[r²SCAN on HSE06 geometries] GaN (gallium nitride), complex formed by Li incorporated on the Ga sublattice and O incorporated on the N sublattice, charge 0, spin 1/2, about Cs symmetry, nucleus: N with 4 Ga at 1.95 Å, 3.0 Å from the atom with the most spin: ¹⁴N nuclear quadrupole coupling constant = 0.34 MHz, net unpaired spin inside the atomic Voronoi polyhedron = 0.051 electrons
[r²SCAN on HSE06 geometries] wurtzite AlN (P63mc), C on N's site next to S on N's site, charge +1, spin 1/2, about Cs symmetry, nucleus: N with 4 Al at 1.87 to 1.90 Å, 3.07 Å from the atom with the most spin, mean of 2 alike: ¹⁴N nuclear quadrupole coupling constant = -0.14 MHz, net unpaired spin inside the atomic Voronoi polyhedron = 0.044 electrons